| Crystal | Space group | Functional | Density [g/cm³] | Energy above competing phases [meV/atom] | Cohesive energy [eV/atom] |
|---|---|---|---|---|---|
| La$_4$Ti$_3$O$_{12}$ | P2$_1$/c, #14 | r²SCAN | 5.91 | 51 | 6.97 |